The etch step (*N)3SiF + HCl(g) → (*N)2SiClF + *NH (HCl breaking the Si-N back bond) on Si3N4 (amorphous, surface F: 4.3 nm⁻², surface NH: 4.3 nm⁻²) (at the Si that starts bonded to F at 1.58, N at 1.73, N at 1.77 and N at 1.80 Å, whose 1.77 Å bond breaks, 1.16 nm² cell) was studied in r2SCAN+rVV10 (remark: one patch of a glass that a learned potential made; one site of one small amorphous model; the surface is metastable, as it has a lower form), where its slab valence band maximum (VBM) including surface states, relative to vacuum, before reaction equals -6.24 eV and its E_LUMO (slab, before reaction, vs. vacuum) equals -2.20 eV.
α-quartz SiO2(0001) with 9.7 OH per nm² before adsorption, all in geminal Si(OH)2 pairs, after taking up 1.4 HCl per nm² (1.44 nm² cell) was studied in HSE06//r2SCAN+rVV10, where its vacuum-referenced valence-band maximum (VBM) of the slab equals -9.17 eV and its lowest unoccupied state of the slab, referenced to the vacuum level equals -1.87 eV.
The etch step (*Si)3Si• + SF4(g) → (*Si)3SiF + SF3(g) (the dangling bond taking F from SF4) on H-Si(111) surface with each top Si atom singly terminated (1.15 nm² cell) was studied in r2SCAN+rVV10 (remark: its k-points omit Γ, so the gap may be too wide), where its slab valence band maximum (VBM) including surface states, relative to vacuum, before reaction equals -5.06 eV and its E_LUMO (slab, before reaction, vs. vacuum) equals -3.96 eV.